DFT results

We ran r²SCAN on Si₂P₂H₇ (P1̄, no. 2) and found that its shear modulus is 3 GPa and its Young's modulus is 7 GPa.

When NiO2 (R-3m) is calculated with r2SCAN+U, the shear modulus is 43 GPa and the Young's modulus is 105 GPa.